Computed values

r2SCAN predicts that magnesium at a Σ7 (321)[-111] symmetrical tilt grain boundary in body-centered cubic molybdenum (1.08 solute atoms per nm²) (remark: this method missed its lab check) has a most negative segregation energy among the sites, from the most stable site in bulk Mo (negative = attractive) of -0.50 eV.